nitrogen trifluoride (NF3) (P213) / the Bethe-Salpeter equation for an X-ray absorption spectrum (on r²SCAN's bands) / σ_abs at the first F K-edge XAS peak (BSE) 4.78 Mb
nitryl fluoride (NO2F) (Aea2) / the Bethe-Salpeter equation for an X-ray absorption spectrum (on r²SCAN's bands) / σ_abs at the first F K-edge XAS peak (BSE) 4.36 Mb